Calculated properties

Formula	System	Theory	Remark	Result
a free-standing (101) film of 6 cation layers cut from tetragonal (P42/nmc) Hf0.5Zr0.5O2	indexed on a 3.6 × 3.6 × 5.2 Å cell, Hf and Zr in alternate planes, bare, doped with 1 N for O and 1 F for O per 45 Å² cell, dopants in the second cation layer	r²SCAN on r²SCAN+rVV10 geometries	not checked against measurements; the doped film is only metastable	solution energy (taking up HF and NH3 and giving off H2O) 1.432 eV per N; change on doping in the vacuum-level step (face near the dopants minus far face) -0.82 eV
a free-standing (001) film of 6 cation layers cut from polar orthorhombic (Pca21) HfO2	polar axis c, 1×2 cell, with 2 × (OH⁻ added on the positive face and H⁺ added on the negative face), doped with 1 N for O and 1 F for O per 52 Å² cell, dopants in the outermost cation layer at the polarization's positive face	r²SCAN+rVV10	not checked against measurements; includes a lasting rearrangement of the host	solution energy (taking up HF and NH3 and giving off H2O) 0.181 eV per N